formula, method, Zn-O bond length in the first product (bond formed by the reaction) [Å], MBO of the newly formed Zn–O bond in product 1, q_Hirshfeld(Zn) in product 1 [e], new H–C bond length in the second product [Å], H–C Mayer bond order in the second product (new bond)
the gas-phase protolysis Zn(C2H5)(OH) + H2O → Zn(OH)2 + C2H6, ωB97X-D3(BJ), 1.77, 1.05, 0.62, 1.10, 0.98